Au diffusing by the vacancy mechanism in Pd2Si (P-62m, #189) (Pd-site species + V_Pd pair, chemical-potential range cut off by elemental precipitation or spontaneous vacancies, stability against other compounds not imposed) was studied in PBEsol on r2SCAN geometries (remark: the same calculation in r2SCAN missed its lab check; diffusion in real samples may be far faster), where its Q with thermal equilibrium vacancies (Pd-rich limit) equals 2.79 eV and its Q with thermal equilibrium vacancies (Si-rich limit) equals 1.65 eV.
Within HSE06, an O vacancy next to a Nb atom occupying a Zr lattice site (V_O–Nb_Zr) in m-ZrO2 (charge -2, spin 1/2, on the O site with 4 Zr at a mean 2.21 Å, about C1 symmetry, nucleus: Zr with 6 O at 2.08 to 2.26 Å, 3.2 Å from the atom with the most spin) (remark: not checked against measurements) is found to have a ⁹¹Zr quadrupole coupling constant CQ of -27.8 MHz and an EFG asymmetry (Vxx − Vyy)/Vzz of 0.55.
Within ωB97M-V/SMD//B3LYP-D4, H2F3⁻-mediated Si–N bond scission in the SiCN model cluster Si(CH3)(OH)2-NHSiH3 in water (plus 3 explicit H2O, etchant conc. 1 M, proceeding associatively on a path other than the lowest found) (remark: this method missed its lab check; ωB97M-V's Si-N barriers are far below those from measured etch rates) is found to have an overall free-energy barrier ΔG‡ (25 °C, largest climb from the reactants or any earlier minimum) of 62.3 kJ/mol.
Within ωB97X-D3(BJ), the vapor-phase conversion of IrCl3 into IrHCl3I via HI oxidative addition is found to have a q_Hirshfeld(Ir) in the first reactant of 0.28 e, a R_I–H (reacting bond in reactant 2) of 1.61 Å, a MBO of the reacting I–H bond in reactant 2 of 0.99 and a Hirshfeld charge on I in the second reactant of -0.06 e.
Sc-site Mn at the commensurate Al3Sc(111)/TiN(111) heterointerface, Ti-terminated on the TiN side (A = 0.87 nm² per solute, coincidence lattice of 1:4 surface meshes, azimuthal rotation 0°, TiN strained by -3.4% and -3.4%) was studied in r²SCAN (remark: not checked against measurements; an idealized interface, with no sites tried inside the TiN), where its impurity segregation energy at the most favourable site with respect to a substitutional lattice site in bulk Al3Sc (negative = exothermic) equals -0.88 eV.
Within PBEsol, diffusion of the pair of substitutional Cu and a vacancy on Si sites along the (114)[1-10] symmetric tilt grain boundary in C11b WSi2 (remark: not checked against measurements) is found to have a segregation energy relative to the same defect in bulk WSi2 (negative = favourable) of -2.95 eV.
Within RPBE//rev-vdW-DF2, the Si2Cl6* → SiCl2SiCl3* + Cl* elementary reaction on Si-terminated IrSi ((011) facet, axes b < a < c) with an P precoverage of 10.2 per nm² (surface cell area 1.57 nm²) (remark: the saddle has no imaginary mode on a rigid slab; DFT didn't follow the whole path; it binds differently on the clean surface) is found to have a TS energy shift, covered minus clean surface, gas-referenced of 0.09 eV.
Within ωB97X-D3(BJ), the gas-phase protolysis YCp3 + HI → YCp2I + CpH is found to have an activation entropy ΔS‡ at 298 K and 1 bar for the singlet pathway from isolated reactants of -144.4 J/(mol K) and a ZPE correction to the singlet barrier height measured from the isolated reactants of 1.1 kJ/mol.
adsorbed CH2CH2OH on Mo(110) with preadsorbed I at 5.3 atoms/nm² (surface cell area 1.12 nm²) was studied in rev-vdW-DF2, where its d(C_ads–Mo_surf), shortest equals 2.34 Å, its d(H_ads–Mo_surf), shortest equals 2.04 Å, its d(O_ads–Mo_surf), shortest equals 2.25 Å, its longest intra-adsorbate C-H bond length equals 1.14 Å, its adsorbate C–C bond length equals 1.52 Å and its r(C–O) within the adsorbate equals 1.47 Å.
the gas-phase addition of GeH4 to WO2Cl2 to form W(GeH3O)(OH)Cl2 was studied in ωB97M-V//ωB97X-D3(BJ) (remark: not checked against measurements; strong spin-orbit coupling is left out), where its ΔH‡(298 K) relative to separated reactants on the singlet surface equals 220.5 kJ/mol.
polar orthorhombic (Pca21) Hf0.25Zr0.75O2 with Y on 6.25% of the cation sites and compensating vacancies on 1.56% of the O sites (0 GPa, one Zr23Hf7Y2O63 quasirandom supercell, spatially uniform +P to −P switching, tetragonal pathway) was studied in r2SCAN+rVV10, where its transition-state cell volume normalized per cation site equals 34.04 Å^3 and its calculated band gap (at the transition state) equals 4.16 eV.
The removal of one surface atom as NH3(g) on GaN(0001), with NH2 on three in four of the top Ga atoms and NH3 on the rest, after adsorbing 3.8 HF per nm² (1.05 nm² cell) was studied in HSE06//r2SCAN+rVV10 (remark: not checked against measurements; an upper bound; the polar slab has an unscreened field), where its E_rem, lowest value among the sites found, any ligands sourced from the surface equals 0.12 eV.
the reaction CH3CH2I* → C2H5* + I* on Rh(111) precovered with 2.5 Me-amd per nm² (1.57 nm² cell, Me-amd: N,N'-dimethylacetamidinate) was studied in harmonic transition-state theory on r2SCAN+rVV10//rev-vdW-DF2 (remark: the same calculation in rev-vdW-DF2 missed its lab check on clean surfaces' barriers; the slab's lower magnetic state isn't used), where its lg(k_fwd/s⁻¹) at 200 °C equals 9.3, its lg(k_fwd/s⁻¹) at 300 °C equals 9.8, its lg(k_fwd/s⁻¹) at 400 °C equals 10.2 and its base-10 logarithm of the per-site reverse rate constant in s⁻¹ at 300 °C and unit coverages equals -5.2.
an added helium atom in amorphous TiN (over-barrier hopping only, averaged over simulation cells) was studied in RPBE + harmonic transition-state theory on rescaled r2SCAN geometries and vibrations (remark: not checked against measurements; for H in metallic glasses such barriers are mostly above the measured ones; a learned potential made the glass; may be off by several orders of magnitude), where its log₁₀[D(25 °C)/(m²/s)] equals -41.8, its log₁₀[D(100 °C)/(m²/s)] equals -34.8 and its log₁₀[D(400 °C)/(m²/s)] equals -22.3.
Within HSE06 + one-dimensional multiphonon theory, C on O's site next to a vacancy of O in β-Ga2O3 (C2/m) (on the O site with 3 Ga neighbours at a mean 1.91 Å and the O site with 4 Ga neighbours at a mean 2.01 Å, net spin 1 μB at charge +1 and 0 μB at charge 0, in a metastable form at charge 0) (remark: one charge is never the lowest (negative U); other routes probably dominate; such values missed their lab check badly, and real capture can be far faster) is found to have a direct multiphonon electron capture cross-section at 300 K, charge state +1 of 1.1e-16 cm², a direct multiphonon electron capture cross-section at 150 K, charge state +1 of 3.4e-17 cm², a direct multiphonon electron capture cross-section at 450 K, charge state +1 of 1.9e-16 cm², a Cn (300 K, direct multiphonon capture, defect charge q = +1 before capture) of 2.5e-09 cm³/s and an Eσ for electron capture near 300 K, initial charge state q = +1 of 0.04 eV.
Within r2SCAN ΔSCF, a vacancy of O next to interstitial H in MgO (Fm-3m) (charge +1, atom: Mg with 5 O at 2.02 to 2.08 Å, 2.2 Å from the defect) (remark: such values missed their lab check, which had only other elements; the H fills the vacancy; the frozen core may make Mg's shifts 10 to 20% too large) is found to have an EB(Mg 2p) − EB(Mg 2p, perfect crystal) of 0.59 eV, an initial-state contribution to the Mg 2p core-level shift relative to the perfect crystal of 0.64 eV and a final-state relaxation contribution to the Mg 2p BE shift from the perfect-lattice value of -0.05 eV.